Simulation summary

r2SCAN predicts that a Cs2NaFeCl6 double perovskite(110) slab (d_slab = 7.3 Å) has a largest spin moment on one atom of 4.017 μB.
HSE06 gives a BaVAs2O8(100) slab (C2/m, #12) (d_slab = 8.2 Å) a largest spin moment on one atom of 0.242 μB.